Simulation summary

YbBeSi (P63/mmc, no. 194) by DFT-r2SCAN -> shear modulus 71 GPa, Young modulus 162 GPa
SrMn2P2F (I4/mmm, no. 139) by DFT-HSE06 -> electronic band gap at the HSE06 level 0.22 eV
ZrAuGa (F-43m, no. 216) by DFT-r2SCAN -> net magnetic moment μ 0.0 μB per atom
TiPO3F3 (P-1, no. 2) by r²SCAN+rVV10 -> ρ 2.95 g/cc, ΔE vs. competing phases 23 meV/atom, atomisation energy per atom 5.52 eV per atom